Task: estimate the r2SCAN meta-GGA result for Ti4RuCu [P4/mmm].
Answer: mean Bader basin volume (Ti) 13.1 Å³, mean Bader basin volume (Ru) 20.9 Å³ and mean Bader basin volume (Cu) 18.4 Å³